At the DFT (PBE) level, VCoSi (vanadium cobalt silicide) (space group No. 216) ((001) in-plane biaxial strain of -2%) shows a CBM effective mass of 0.28 m0.

At the r2SCAN+D4 level, In4Se3S (space group No. 156) shows a CBM effective mass of 0.14 m0.

At the DFT (PBEsol) level, ZrSi2O6 (space group No. 21) shows a CBM effective mass of 0.62 m0.

Measurements on SiO2 (amorphous) find an electron mass of 0.5 m_e (film, tunnelling effective mass, thermally grown thin oxide, Fowler-Nordheim tunnelling). According to r2SCAN meta-GGA, silica (space group No. 74) ((100) in-plane biaxial strain of -0.8%) has a CBM effective mass of 0.63 m0.

According to mBJ, β-lithium gallate ((010) in-plane biaxial strain of -0.5%) has a CBM effective mass of 0.52 m0.

According to GFN1-xTB (tight binding), WSSe (space group No. 8) (+1.6% equibiaxial strain in (100), other strain components zero) has a CBM effective mass of 0.66 m0.

According to DFT (PBEsol), lithium aluminum disulfide (space group No. 156) has a CBM effective mass of 0.26 m0.

According to WC, Zn3HgS3Se (space group No. 156) has a CBM effective mass of 0.11 m0.